| formula | symmetry | case | measured | functional | result |
|---|---|---|---|---|---|
| Mo2InGaO8 | Imm2 | - | - | PBEsol+DMFT | max. long-lived d moment (PM state) 1.381 μ_B; max. d-shell μ_inst 1.966 μ_B |
| WSBr4 | P-1 | at 1 GPa | WSBr4 (P21/c) at ambient pressure: density = 5.06 g/cm³ (single crystal, X-ray density, X-ray diffraction) | HSE06+D3 | lattice parameter a 6.376 Å; cell parameter along the b axis 7.178 Å; c-axis length 8.315 Å; crystallographic density Dx 5.151 g/cm^3; mean distance to the closest neighbouring atom 2.321 Å; d_min(Br–first shell) 2.429 Å |
| Cd5BeS3Te3 | Cm, No. 8 | biaxially strained by -3.6% in the (001) plane, cell otherwise fixed | - | PBEsol | calculated Eg^dir 0.833 eV |
| RuAl2 | I4/mmm, No. 139 | +0.5% [001] uniaxial strain | unstrained RuAl2 (Fddd): density = 6.206 g/cm³ (X-ray) | r2SCAN | lattice parameter a 3.118 Å; c-axis length 8.481 Å; crystallographic density Dx 6.247 g/cm^3; mean distance to the closest neighbouring atom 2.584 Å; d_min(Al–first shell) 2.584 Å; maximum distance from Al to its first-shell neighbors 3.118 Å |
| Y2Cu2Ge | Cmmm, No. 65 | - | - | BEEF-vdW | calculated band gap 0.00 eV |
| K3TeO3F3 | R3, No. 146 | - | - | r2SCAN | mean atomic volume 17.1 A^3/atom |
| body-centered cubic gold | - | - | - | GW (G0W0 from PBE) | density of states within about 0.2 eV of the Fermi energy 0.262 states/eV per atom; mean carrier speed at the Fermi energy 15.09 10⁵ m/s |
| CoNi2Al | P4/mmm, No. 123 | - | - | LDA | mean atomic volume 10.5 A^3/atom |